Simulation summary

## BN (F-43m), Cu on B's site, charge 0, spin 1, about C2v symmetry, nucleus: B with 4 N at 1.54 to 1.57 Å, 2.59 Å from the atom with the most spin, mean of 2 alike
r2SCAN on HSE06 geometries results
¹¹B quadrupolar coupling constant CQ: -0.20 MHz
local spin population from Voronoi analysis: 0.000 electrons